According to LAK on r²SCAN geometries, an O atom (of a hydroxyl; neighbours Ga at 1.85 Å (which has 4 O), Ga at 1.99 Å (5 O); H at 0.982 Å; 0.98 Å from the defect) at interstitial H (charge +1; as a hydroxyl; nearest metals Ga at 2.3 Å, Zn at 2.5 Å, Zn at 2.6 Å, Ga at 2.6 Å and Zn at 2.8 Å) in amorphous InGaZnO4 cooled from the melt at 270 K/ps (remark: such values missed their lab check; a learned potential made the glass; includes a lasting rearrangement of the glass) has a ¹⁷O C_Q of 6.04 MHz and an electric field gradient asymmetry parameter of 0.65.